La2Rh6BC (Fm-3m) by r2SCAN -> bulk modulus 184 GPa
Al4NP2As (Pm) by PBEsol -> bulk modulus 95 GPa
C2 La6 Si1 Sn1 (Fm-3m, No. 225) by PBEsol -> bulk modulus 66 GPa
SiCO4 (C2221) by PET-OMAD-S (machine-learned potential) -> bulk modulus 55 GPa
Lu1 O6 Sb1 Zr1 (P312, No. 149) by vdW-DF2 -> bulk modulus 136 GPa
B1 La1 Pt1 Rh2 (P4/mmm, No. 123) by PBEsol -> bulk modulus 187 GPa
Cu4 Ge1 Si3 Zr2 (Amm2, No. 38) by PBEsol (remark: doubtful: it relaxed to a cell whose proportions differ from the given one's by over 8%) -> bulk modulus 153 GPa
Ge3 Pd3 Ti2 V1 (Amm2, No. 38) by PBEsol (remark: not the ground state; doubtful) -> bulk modulus 174 GPa
Hf4 Pd1 Pt1 (P4/mmm, No. 123) by HSE06 -> bulk modulus 146 GPa
Hg1 Ta3 (Pm-3n, No. 223) by PBEsol -> bulk modulus 197 GPa
Br4 Fr1 K3 (Cmmm, No. 65) by PBEsol -> bulk modulus 14 GPa
Al2 Cu1 Ru3 (P3m1, No. 156) by PET-OMAD-S (machine-learned potential) -> bulk modulus 187 GPa
K2 P1 Rb1 (Fm-3m, No. 225) by PBEsol+D3(BJ)-ATM -> bulk modulus 20 GPa
Cr2 Fe1 Mo1 (R-3m, No. 166) by MACE-MPA-0 (machine-learned potential) -> bulk modulus 216 GPa
K2 S1 Sb1 Sc1 Te3 (Pm, No. 6) by PBEsol -> bulk modulus 32 GPa
N1 Pd1 Zr2 (P63/mmc, No. 194) by PET-MAD-S 1.6 (machine-learned potential) -> bulk modulus 153 GPa
MgSiO3 (R32) by PBEsol -> bulk modulus 216 GPa; vs measured: MgSiO3 (akimotoite): bulk modulus 212 GPa (adiabatic)
ZrNb5 (Cmmm) by PBEsol -> bulk modulus 160 GPa
Ca1 Te4 Tl2 (Cccm, No. 66) by PET-OMAD-S (machine-learned potential) -> bulk modulus 28 GPa
In2Ga2PSb3 (P3m1) by PET-MAD-S 1.6 (machine-learned potential) -> bulk modulus 49 GPa
As1 Bi1 Sb2 Sn2 Zn2 (C2, No. 5) by SevenNet-l3i5 (machine-learned potential) -> bulk modulus 41 GPa
SrCaAsCl (R3m) by PET-OMat-S (machine-learned potential) -> bulk modulus 29 GPa
Au4 Cu1 (I4/mmm, No. 139) by EAM (force field) -> bulk modulus 154 GPa
Al1 Ba1 Ga1 Se4 (P4/nbm, No. 125) by PET-OMat-S (machine-learned potential) -> bulk modulus 26 GPa
Ge1 Ir3 Mn3 Mo3 Si2 (Imm2, No. 44) by PBEsol -> bulk modulus 260 GPa
C2 Mo2 Nb1 Ti1 (Pm, No. 6) by MACE-MPA-0 (machine-learned potential) -> bulk modulus 242 GPa
ordered Hg0.5Zn0.5Se (Pmc21, No. 26) by PBEsol -> bulk modulus 57 GPa
Mn1 Os5 V4 (Amm2, No. 38) by PET-OMat-S (machine-learned potential) -> bulk modulus 233 GPa
HfTi2Rh3Ni2B (Amm2) by MACE-MPA-0 (machine-learned potential) -> bulk modulus 187 GPa
CuScO2 (C2/m) by r2SCAN -> bulk modulus 149 GPa
Pb2 Se6 Sn1 Ta3 (P-62m, No. 189) by HSE06 -> bulk modulus 62 GPa
Hf2CuPd (Fm-3m) by PET-OMat-S (machine-learned potential) -> bulk modulus 135 GPa